Calculated properties

compound  symmetry  case  theory  remark  result
gaseous FeO(OH)  -  name: hydroxooxoiron  G0W0@ωB97X-D3(BJ)//ωB97X-D3(BJ)  not checked against measurements; a ground state's spin is unsure  binding energy of occupied level 1 (counted from the highest, with levels of like energy grouped) 10.6 eV; binding energy of occupied level 2 (counted from the highest, with levels of like energy grouped) 10.8 eV; binding energy of occupied level 3 (counted from the highest, with levels of like energy grouped) 10.9 eV; binding energy of occupied level 4 (counted from the highest, with levels of like energy grouped) 11.1 eV; binding energy of occupied level 5 (counted from the highest, with levels of like energy grouped) 11.4 eV; binding energy of occupied level 6 (counted from the highest, with levels of like energy grouped) 12.0 eV
the reaction Co(Me-amd)2(g) + 5/4 SiH4(g) → Co(s) + 5/4 [CH3][N]1[SiH]2[N]([CH3])[C]12[CH3](g) + 3/2 CH2NH(g) + 3/2 CH4(g)  -  Me-amd: N,N'-dimethylacetamidinate  RPBE//rev-vdW-DF2  this method missed its lab check, putting depositions too far uphill  electronic reaction energy -0.69 eV; reaction free energy with each gas at 1 bar (200 °C) -2.04 eV; reaction free energy with each gas at 1 bar (300 °C) -2.34 eV; reaction free energy with each gas at 1 bar (400 °C) -2.63 eV
water-solvated [Hf(C6H12NO3)(OH)(H2O)2] complex  -  capped octahedral, singlet, ligand bound by 3 alcohol O and 1 amine N; ligand, in any protonation state: triethanolamine  ωB97M-V/SMD//B3LYP-D4 with no outer waters  -  intrinsic atomic orbital charge on Hf 1.63 e; intrinsic atomic orbital charge on the triethanolamine ligand -1.38 e; mean intrinsic atomic orbital charge per water ligand 0.16 e; intrinsic atomic orbital charge on the hydroxide ligand -0.56 e; intrinsic atomic orbital charge on the most positive H 0.430 e
bare (0001) surface of α-Al2O3  -  reaction BCl3 → BCl2* + Cl* (dissociative adsorption), 1.37 nm² surface cell  r2SCAN+rVV10  the product has a lower form  length of the new B-O bond in the product 1.31 Å; length of the new Cl-Al bond in the product 2.13 Å
aqueous [Au(C3H4N2)2]⁺  -  linear, singlet, ligand bound by 2 ring N, protonated at ring N ×2; ligand, in any protonation state: pyrazole  B3LYP-D4/C-PCM with no outer waters  -  highest harmonic wavenumber 3598 cm-1
GaN capped with SiO2 on its polar surfaces  -  N dangling bond (backed by three Ga) with S in place of the N (charge 0; 0.4 Å into the GaN from the interface at the N face (000-1) of GaN; nearest its centre are S at 0.0 Å, Ga at 2.2 Å and Ga at 2.2 Å) in a stack  PBEsol on HSE06 geometries  atoms' shifts narrowly missed their lab check; one small model of the interface  initial-state Ga 2p binding-energy shift caused by the defect (mean over 3 atoms 2.2 Å from the defect's centre) 0.20 eV; initial-state O 1s binding-energy shift caused by the defect (one atom 2.8 Å from the defect's centre) -0.34 eV; initial-state O 1s binding-energy shift caused by the defect (one atom 3.0 Å from the defect's centre) -0.08 eV; initial-state O 1s binding-energy shift caused by the defect (one atom 3.1 Å from the defect's centre) -0.15 eV; initial-state N 1s binding-energy shift caused by the defect (one atom 3.2 Å from the defect's centre, the lower in value of 2 sorts there) -0.08 eV; initial-state N 1s binding-energy shift caused by the defect (one atom 3.2 Å from the defect's centre, the higher in value of 2 sorts there) 0.01 eV
rutile magnesium fluoride  -  Fe interstitial, growth conditions chosen to minimise the dopant's formation energy, Fe chemical potential 0 eV referenced to the element  r2SCAN with HSE06 band edges  a lower state may be missing; the guest may have taken a host atom's site; not checked against measurements  formation energy with Fermi level at valence band top (charge -1) 15.51 eV
Mn atom occupying the B lattice site of a freestanding h-BN single layer  -  -  r2SCAN+rVV10  depends on the cell's size; not checked against measurements  formation energy when neutral (from α-Mn and α-B) 5.25 eV
pristine monoclinic WO3(001) slab after swapping 2.8 O atoms per nm² for 2 Cl atoms each  -  1.08 nm² surface cell  r2SCAN+rVV10  -  highest occupied level of the slab's upper half (relative to vacuum) -8.00 eV; lowest unoccupied level of the slab's upper half (relative to vacuum) -6.60 eV
TiC/Zn0.67Mg0.33O/TiC stack in short circuit ((0001)-oriented wurtzite film, Ti-terminated (111) electrodes)  -  monodomain ordered-alloy slab of 8 cation planes, minority cations forming zigzag chains, NaCl-structure TiC strained to be commensurate with the slab  r2SCAN+rVV10  not checked against measurements; the electrode is strained by up to 6.1%; an interface reacted; carriers spilled into the film in r2SCAN+rVV10, so barriers and fields reflect a pinned band edge, not the interface  out-of-plane electric field in the film (negative if it opposes the polarization) 7.1 MV/cm
ALD surface step N2H4* + Cl* → NH2NH* + HCl* on Mo(110) with 5.3 nm⁻² of preadsorbed Cl  -  surface cell area 1.12 nm²  r2SCAN+rVV10//rev-vdW-DF2  not checked against measurements; the layer rearranges into a higher form than its reference, and a lower one may exist; an adsorbed state may be short-lived  reaction energy (each species adsorbed separately) 1.14 eV
luzonite Ga0.75Al0.25As  P-43m, No. 215  substitutional Mg impurity at the Ga site, ordered alloy, elemental reference states for all atomic chemical potentials  hybrid DFT (HSE06)  not checked against measurements  formation energy with Fermi level in mid gap 0.07 eV; most stable charge with Fermi level in mid gap -1 e; formation energy with Fermi level at valence band top (charge -1) 0.91 eV
W(001)/orthorhombic Hf0.5Zr0.5O2/W(001) stack with 6.0 extra O atoms per nm²  -  O atom (bonded to 3 W at 2.08 to 2.29 Å and 1 Zr at 2.22 Å; 1.4 Å from the defect's centre; 0.3 Å outside the electrode's outer plane that the polarization points towards) at a W vacancy (in the electrode's outer plane that the polarization points towards) in a stack  LAK ΔSCF on r2SCAN geometries  atoms' shifts narrowly missed their lab check; one small model of the interface; the stack has a lower, rebuilt form; includes a wider rearrangement of the stack; atoms move off their sites; the oxide's binding energies are probably too high  core-level O 1s binding energy (from the Fermi level, calibrated to one measured line) 530.25 eV
amorphous TiO2  -  reaction Ti-O + HCl → Ti-Cl + H-O of one molecule with one Ti-O bond, at one 2.08 Å bond picked for a low transition state and for a low product, with the attacked Ti bonded to 5 O, and the leaving O to 2 Ti at an angle of 143° to the bond, before the molecule comes  r2SCAN+rVV10  a learned potential made the glass  Bader charge of the attacked Ti 2.32 e; Bader charge of the leaving O -1.04 e
HfO2  Pca21  Mg on Hf's site, charge -1, spin 1/2, about C1 symmetry, nucleus: Mg with 6 O at 2.10 to 2.22 Å, part of the defect, 2.11 Å from the atom with the most spin  PBEsol on HSE06 geometries  this charge is never the stable one; the electron may be partly the host's own; the isotropic part lacks core polarization  isotropic ²⁵Mg hyperfine coupling a 2.47 MHz; axial ²⁵Mg hyperfine coupling b (A∥ = a + 2b) -0.17 MHz
ferroelectric lithium niobate  -  substitutional Au impurity at the Li site  hybrid DFT (HSE06)  a further charge may be stable  highest stable charge 4 e; lowest stable charge 0.00 e